Computed values

tetragonal CaMnZn₂ (100) in P4/nmm, tetragonal, film thickness 8.1 Å by DFT-PBEsol → electron work function 3.01 eV